First-principles data

MnAlO₃ (No. 2) by DFT (LDA) → magnetic moment 0.00 μB/atom
La₂MoN₂O₂ (No. 187) by revPBE → magnetic moment 0.16 μB/atom